r2SCAN meta-GGA run on tetragonal tungsten silicide, Al atom occupying a Si lattice site, site fraction 1/18 (remark: doubtful: it includes the strain energy of another functional's geometry) finished: ΔE_sub = 0.0 eV
PET-OMat-S (machine-learned potential) run on GeBi2Te4, Br substituting for Te (3-fold site) in a sheet, 1 in 16 finished: ΔE_sub = -0.5 eV
AM05 run on Si2GeSn (R3m), Ga atom occupying a Sn lattice site, site fraction 1/7 (remark: doubtful: it includes the strain energy of another functional's geometry) finished: ΔE_sub = -0.2 eV
r2SCAN meta-GGA run on 2H-MoSSe, P atom occupying a S lattice site, doped at 1 in 8, biaxially strained by +1.5% in the (0001) plane (remark: doubtful: it includes the strain energy of another functional's geometry) finished: ΔE_sub = 1.7 eV
PET-OMat-S (machine-learned potential) run on FeCoB (Fmmm), Cu atom occupying a Fe lattice site, site fraction 1/12 finished: ΔE_sub = 1.0 eV
DFT (PBEsol) run on RbMo3Te3 (P63/m), La substituting for Rb, 1 in 4 (remark: doubtful) finished: ΔE_sub = 0.1 eV
RPBE run on zinc blende aluminum monophosphide (F-43m), Mg atom occupying an Al lattice site, site fraction 1/16 finished: ΔE_sub = 1.3 eV
rVV10 run on WMoSe2Te2 (P3m1), S atom occupying a Se lattice site (site 1 of 4), site fraction 1/12 finished: ΔE_sub = -0.5 eV
PET-OMat-S (machine-learned potential) run on Sn2Ge5Si (P3m1), B atom occupying a Si lattice site, site fraction 1/4 finished: ΔE_sub = 0.8 eV
DFT (PBE) run on β-trisilicon tetranitride, O atom occupying a N lattice site (site 2 of 2), site fraction 1/16 (remark: doubtful) finished: ΔE_sub = 1.0 eV
r2SCAN meta-GGA run on YAlPAs (Pmm2), S substituting for P, 1 in 8 finished: ΔE_sub = -0.8 eV
r2SCAN meta-GGA run on Cr3Co3Ir2 (P-6m2), Mo atom occupying a Co lattice site, site fraction 1/9 finished: ΔE_sub = -0.1 eV
r2SCAN meta-GGA run on EuGe2-type strontium digermanide, La atom occupying a Sr lattice site, site fraction 1/9 (remark: doubtful: it includes the strain energy of another functional's geometry) finished: ΔE_sub = -0.1 eV
DFT (PBE) run on GeSi5 (I-4m2), P substituting for Si (site 1 of 3), 1 in 25 (remark: doubtful: it includes the strain energy of another functional's geometry) finished: ΔE_sub = 0.4 eV
DFT (PBEsol) run on magnesium silicon nitride (R-3m), Zn atom occupying a Mg lattice site, site fraction 1/7 finished: ΔE_sub = 2.2 eV
PET-OMat-S (machine-learned potential) run on tetragonal strontium hafnium oxide, Bi atom occupying a Sr lattice site, site fraction 1/8 finished: ΔE_sub = 5.7 eV
DFT-LDA run on Sb4STe5 (P1), Br atom occupying a Te lattice site (site 3 of 5), site fraction 1/15 (remark: doubtful) finished: ΔE_sub = -0.6 eV
AM05 run on Zn4SnSiO8 (I-4), In atom occupying a Zn lattice site, site fraction 1/8 (remark: doubtful: it includes the strain energy of another functional's geometry) finished: ΔE_sub = 0.8 eV
DFT (PBEsol) run on TiTaC2 (R-3m), P substituting for C, 1 in 14 finished: ΔE_sub = 1.4 eV
DFT-LDA run on Ca2Au2Pb (P4/mbm), In substituting for Pb, 1 in 6 finished: ΔE_sub = -0.1 eV
MACE-MPA-0 (machine-learned potential) run on Si3C2Ge (I-4m2), Al atom occupying a Si lattice site (next to 4 C), site fraction 1/15 finished: ΔE_sub = -0.1 eV
PBE+D3(BJ) run on CsRb3H4 (Pm-3m), K atom occupying a Cs lattice site, site fraction 1/4 (remark: doubtful: it includes the strain energy of another functional's geometry) finished: ΔE_sub = 0.0 eV
PET-OMat-S (machine-learned potential) run on IrCuAl4 (I422), Zn atom occupying an Al lattice site, site fraction 1/16 finished: ΔE_sub = 0.4 eV
MACE-MPA-0 (machine-learned potential) run on CuGa2SiN4 (P-6m2), Sb atom occupying a Si lattice site, site fraction 1/4 finished: ΔE_sub = 3.4 eV